Relaxed structures from a DFT study of an ordered alloy with Cd on 1 of 16 Cu sites in Cu (Fm-3m); neutral Cu15Cd cell of symmetry Im-3m, in tension along [110]

They can include metastable forms, forms that only their symmetry keeps from distorting, and reference structures, such as a clean host or a free molecule. Many lattices were held, and may come from another functional.

The crystal with its guest (Cu15Cd), relaxed in r2SCAN with the lattice free:
{"group": "Im-3m", "cell": {"a": 7.257}, "sites": [["Cd", "2a", 0, 0, 0], ["Cu", "6b", 0, 0, 0.5], ["Cu", "24h", 0, 0.2558, 0.2558]]}

The crystal with its guest (Cu15Cd), relaxed in r2SCAN with its tensile strain held at 1% and its other strains free:
{"group": "Fmmm", "cell": {"a": 7.194, "b": 10.279, "c": 10.365}, "sites": [["Cd", "4a", 0, 0, 0], ["Cu", "4b", 0, 0, 0.5], ["Cu", "8c", 0, 0.25, 0.25], ["Cu", "8h", 0, 0.2444, 0.5], ["Cu", "8i", 0, 0, 0.2553], ["Cu", "32p", 0.244, 0.1279, 0.3718]]}

The crystal with its guest (Cu15Cd), relaxed in r2SCAN with its tensile strain held at 2.5% and its other strains free:
{"group": "Fmmm", "cell": {"a": 7.097, "b": 10.307, "c": 10.519}, "sites": [["Cd", "4a", 0, 0, 0], ["Cu", "4b", 0, 0, 0.5], ["Cu", "8c", 0, 0.25, 0.25], ["Cu", "8h", 0, 0.2446, 0.5], ["Cu", "8i", 0, 0, 0.2545], ["Cu", "32p", 0.2438, 0.128, 0.3714]]}

The crystal with its guest (Cu15Cd), relaxed in r2SCAN with its tensile strain held at 5% and its other strains free:
{"group": "Fmmm", "cell": {"a": 6.922, "b": 10.363, "c": 10.776}, "sites": [["Cd", "4a", 0, 0, 0], ["Cu", "4b", 0, 0, 0.5], ["Cu", "8c", 0, 0.25, 0.25], ["Cu", "8h", 0, 0.2452, 0.5], ["Cu", "8i", 0, 0, 0.2528], ["Cu", "32p", 0.2432, 0.128, 0.3708]]}

The crystal with its guest (Cu15Cd), relaxed in r2SCAN with its tensile strain held at 7.5% and its other strains free:
{"group": "Fmmm", "cell": {"a": 6.718, "b": 10.448, "c": 11.032}, "sites": [["Cd", "4a", 0, 0, 0], ["Cu", "4b", 0, 0, 0.5], ["Cu", "8c", 0, 0.25, 0.25], ["Cu", "8h", 0, 0.246, 0.5], ["Cu", "8i", 0, 0, 0.2507], ["Cu", "32p", 0.2421, 0.1281, 0.3703]]}

The crystal with its guest (Cu15Cd), relaxed in r2SCAN with its tensile strain held at 10% and its other strains free:
{"group": "Fmmm", "cell": {"a": 6.47, "b": 10.591, "c": 11.289}, "sites": [["Cd", "4a", 0, 0, 0], ["Cu", "4b", 0, 0, 0.5], ["Cu", "8c", 0, 0.25, 0.25], ["Cu", "8h", 0, 0.2474, 0.5], ["Cu", "8i", 0, 0, 0.2487], ["Cu", "32p", 0.2405, 0.1282, 0.3701]]}

The crystal with its guest (Cu15Cd), relaxed in r2SCAN with its tensile strain held at 6.25% and its other strains free:
{"group": "Fmmm", "cell": {"a": 6.823, "b": 10.402, "c": 10.904}, "sites": [["Cd", "4a", 0, 0, 0], ["Cu", "4b", 0, 0, 0.5], ["Cu", "8c", 0, 0.25, 0.25], ["Cu", "8h", 0, 0.2455, 0.5], ["Cu", "8i", 0, 0, 0.2518], ["Cu", "32p", 0.2428, 0.1281, 0.3706]]}

The crystal with its guest (Cu15Cd), relaxed in PBEsol with the lattice free:
{"group": "Im-3m", "cell": {"a": 7.23}, "sites": [["Cd", "2a", 0, 0, 0], ["Cu", "6b", 0, 0, 0.5], ["Cu", "24h", 0, 0.2555, 0.2555]]}

The crystal with its guest (Cu15Cd), relaxed in PBEsol with its tensile strain held at 1% and its other strains free:
{"group": "Fmmm", "cell": {"a": 7.17, "b": 10.24, "c": 10.327}, "sites": [["Cd", "4a", 0, 0, 0], ["Cu", "4b", 0, 0, 0.5], ["Cu", "8c", 0, 0.25, 0.25], ["Cu", "8h", 0, 0.2447, 0.5], ["Cu", "8i", 0, 0, 0.255], ["Cu", "32p", 0.2443, 0.1278, 0.372]]}

The crystal with its guest (Cu15Cd), relaxed in PBEsol with its tensile strain held at 2.5% and its other strains free:
{"group": "Fmmm", "cell": {"a": 7.076, "b": 10.263, "c": 10.48}, "sites": [["Cd", "4a", 0, 0, 0], ["Cu", "4b", 0, 0, 0.5], ["Cu", "8c", 0, 0.25, 0.25], ["Cu", "8h", 0, 0.2449, 0.5], ["Cu", "8i", 0, 0, 0.2542], ["Cu", "32p", 0.2441, 0.1278, 0.3716]]}

The crystal with its guest (Cu15Cd), relaxed in PBEsol with its tensile strain held at 5% and its other strains free:
{"group": "Fmmm", "cell": {"a": 6.906, "b": 10.31, "c": 10.736}, "sites": [["Cd", "4a", 0, 0, 0], ["Cu", "4b", 0, 0, 0.5], ["Cu", "8c", 0, 0.25, 0.25], ["Cu", "8h", 0, 0.2454, 0.5], ["Cu", "8i", 0, 0, 0.2526], ["Cu", "32p", 0.2435, 0.1278, 0.371]]}

The crystal with its guest (Cu15Cd), relaxed in PBEsol with its tensile strain held at 6.25% and its other strains free:
{"group": "Fmmm", "cell": {"a": 6.814, "b": 10.344, "c": 10.864}, "sites": [["Cd", "4a", 0, 0, 0], ["Cu", "4b", 0, 0, 0.5], ["Cu", "8c", 0, 0.25, 0.25], ["Cu", "8h", 0, 0.2458, 0.5], ["Cu", "8i", 0, 0, 0.2516], ["Cu", "32p", 0.243, 0.1279, 0.3708]]}

The crystal with its guest (Cu15Cd), relaxed in PBEsol with its tensile strain held at 10% and its other strains free:
{"group": "Fmmm", "cell": {"a": 6.481, "b": 10.504, "c": 11.247}, "sites": [["Cd", "4a", 0, 0, 0], ["Cu", "4b", 0, 0, 0.5], ["Cu", "8c", 0, 0.25, 0.25], ["Cu", "8h", 0, 0.2475, 0.5], ["Cu", "8i", 0, 0, 0.2485], ["Cu", "32p", 0.2409, 0.128, 0.3703]]}

The crystal with its guest (Cu15Cd), relaxed in PBEsol with its tensile strain held at 8.75% and its other strains free:
{"group": "Fmmm", "cell": {"a": 6.61, "b": 10.43, "c": 11.119}, "sites": [["Cd", "4a", 0, 0, 0], ["Cu", "4b", 0, 0, 0.5], ["Cu", "8c", 0, 0.25, 0.25], ["Cu", "8h", 0, 0.2467, 0.5], ["Cu", "8i", 0, 0, 0.2495], ["Cu", "32p", 0.2418, 0.1279, 0.3704]]}

The crystal with its guest (Cu15Cd), relaxed in PBEsol with its tensile strain held at 8.12% and its other strains free:
{"group": "Fmmm", "cell": {"a": 6.666, "b": 10.403, "c": 11.055}, "sites": [["Cd", "4a", 0, 0, 0], ["Cu", "4b", 0, 0, 0.5], ["Cu", "8c", 0, 0.25, 0.25], ["Cu", "8h", 0, 0.2464, 0.5], ["Cu", "8i", 0, 0, 0.2501], ["Cu", "32p", 0.2422, 0.1279, 0.3704]]}

The crystal with its guest (Cu15Cd), relaxed in PBEsol with its tensile strain held at 7.5% and its other strains free:
{"group": "Fmmm", "cell": {"a": 6.712, "b": 10.386, "c": 10.991}, "sites": [["Cd", "4a", 0, 0, 0], ["Cu", "4b", 0, 0, 0.5], ["Cu", "8c", 0, 0.25, 0.25], ["Cu", "8h", 0, 0.2462, 0.5], ["Cu", "8i", 0, 0, 0.2505], ["Cu", "32p", 0.2425, 0.1279, 0.3705]]}

The crystal with its guest (Cu15Cd), relaxed in PBEsol with its tensile strain held at 6.83% and its other strains free:
{"group": "Fmmm", "cell": {"a": 6.767, "b": 10.364, "c": 10.923}, "sites": [["Cd", "4a", 0, 0, 0], ["Cu", "4b", 0, 0, 0.5], ["Cu", "8c", 0, 0.25, 0.25], ["Cu", "8h", 0, 0.246, 0.5], ["Cu", "8i", 0, 0, 0.2512], ["Cu", "32p", 0.2428, 0.1279, 0.3707]]}

The crystal with its guest (Cu15Cd), relaxed in RPBE with the lattice free:
{"group": "Im-3m", "cell": {"a": 7.459}, "sites": [["Cd", "2a", 0, 0, 0], ["Cu", "6b", 0, 0, 0.5], ["Cu", "24h", 0, 0.2558, 0.2558]]}

The crystal with its guest (Cu15Cd), relaxed in RPBE with its tensile strain held at 1% and its other strains free:
{"group": "Fmmm", "cell": {"a": 7.4, "b": 10.56, "c": 10.654}, "sites": [["Cd", "4a", 0, 0, 0], ["Cu", "4b", 0, 0, 0.5], ["Cu", "8c", 0, 0.25, 0.25], ["Cu", "8h", 0, 0.2444, 0.5], ["Cu", "8i", 0, 0, 0.2553], ["Cu", "32p", 0.2441, 0.1279, 0.3719]]}

The crystal with its guest (Cu15Cd), relaxed in RPBE with its tensile strain held at 2.5% and its other strains free:
{"group": "Fmmm", "cell": {"a": 7.304, "b": 10.583, "c": 10.812}, "sites": [["Cd", "4a", 0, 0, 0], ["Cu", "4b", 0, 0, 0.5], ["Cu", "8c", 0, 0.25, 0.25], ["Cu", "8h", 0, 0.2446, 0.5], ["Cu", "8i", 0, 0, 0.2544], ["Cu", "32p", 0.2439, 0.1279, 0.3715]]}

The crystal with its guest (Cu15Cd), relaxed in RPBE with its tensile strain held at 5% and its other strains free:
{"group": "Fmmm", "cell": {"a": 7.133, "b": 10.631, "c": 11.076}, "sites": [["Cd", "4a", 0, 0, 0], ["Cu", "4b", 0, 0, 0.5], ["Cu", "8c", 0, 0.25, 0.25], ["Cu", "8h", 0, 0.2451, 0.5], ["Cu", "8i", 0, 0, 0.2527], ["Cu", "32p", 0.2432, 0.1279, 0.3708]]}

The crystal with its guest (Cu15Cd), relaxed in RPBE with its tensile strain held at 10% and its other strains free:
{"group": "Fmmm", "cell": {"a": 6.718, "b": 10.803, "c": 11.603}, "sites": [["Cd", "4a", 0, 0, 0], ["Cu", "4b", 0, 0, 0.5], ["Cu", "8c", 0, 0.25, 0.25], ["Cu", "8h", 0, 0.2469, 0.5], ["Cu", "8i", 0, 0, 0.2487], ["Cu", "32p", 0.2409, 0.1281, 0.37]]}

The crystal with its guest (Cu15Cd), relaxed in RPBE with its tensile strain held at 6.25% and its other strains free:
{"group": "Fmmm", "cell": {"a": 7.041, "b": 10.663, "c": 11.208}, "sites": [["Cd", "4a", 0, 0, 0], ["Cu", "4b", 0, 0, 0.5], ["Cu", "8c", 0, 0.25, 0.25], ["Cu", "8h", 0, 0.2455, 0.5], ["Cu", "8i", 0, 0, 0.2517], ["Cu", "32p", 0.2428, 0.128, 0.3705]]}

The crystal with its guest (Cu15Cd), relaxed in RPBE with its tensile strain held at 8.75% and its other strains free:
{"group": "Fmmm", "cell": {"a": 6.835, "b": 10.746, "c": 11.471}, "sites": [["Cd", "4a", 0, 0, 0], ["Cu", "4b", 0, 0, 0.5], ["Cu", "8c", 0, 0.25, 0.25], ["Cu", "8h", 0, 0.2463, 0.5], ["Cu", "8i", 0, 0, 0.2497], ["Cu", "32p", 0.2417, 0.128, 0.3701]]}

The crystal with its guest (Cu15Cd), relaxed in RPBE with its tensile strain held at 7.5% and its other strains free:
{"group": "Fmmm", "cell": {"a": 6.942, "b": 10.7, "c": 11.339}, "sites": [["Cd", "4a", 0, 0, 0], ["Cu", "4b", 0, 0, 0.5], ["Cu", "8c", 0, 0.25, 0.25], ["Cu", "8h", 0, 0.2458, 0.5], ["Cu", "8i", 0, 0, 0.2507], ["Cu", "32p", 0.2423, 0.128, 0.3703]]}

The crystal with its guest (Cu15Cd), relaxed in RPBE with its tensile strain held at 8.12% and its other strains free:
{"group": "Fmmm", "cell": {"a": 6.887, "b": 10.724, "c": 11.405}, "sites": [["Cd", "4a", 0, 0, 0], ["Cu", "4b", 0, 0, 0.5], ["Cu", "8c", 0, 0.25, 0.25], ["Cu", "8h", 0, 0.2461, 0.5], ["Cu", "8i", 0, 0, 0.2502], ["Cu", "32p", 0.242, 0.128, 0.3702]]}

The crystal with its guest (Cu15Cd), relaxed in RPBE with its tensile strain held at 7.07% and its other strains free:
{"group": "Fmmm", "cell": {"a": 6.976, "b": 10.686, "c": 11.294}, "sites": [["Cd", "4a", 0, 0, 0], ["Cu", "4b", 0, 0, 0.5], ["Cu", "8c", 0, 0.25, 0.25], ["Cu", "8h", 0, 0.2457, 0.5], ["Cu", "8i", 0, 0, 0.2511], ["Cu", "32p", 0.2425, 0.128, 0.3704]]}

The crystal with its guest (Cu15Cd), relaxed in RPBE with its tensile strain held at 6.66% and its other strains free:
{"group": "Fmmm", "cell": {"a": 7.008, "b": 10.674, "c": 11.251}, "sites": [["Cd", "4a", 0, 0, 0], ["Cu", "4b", 0, 0, 0.5], ["Cu", "8c", 0, 0.25, 0.25], ["Cu", "8h", 0, 0.2456, 0.5], ["Cu", "8i", 0, 0, 0.2514], ["Cu", "32p", 0.2426, 0.128, 0.3704]]}
